Computed values

Calculations on a phosphorus dopant on a selenium site (site 4 of 4) in a sheet of Zr3TaSe8 (4.17% P) with HSE03 yield a WF of 5.08 eV.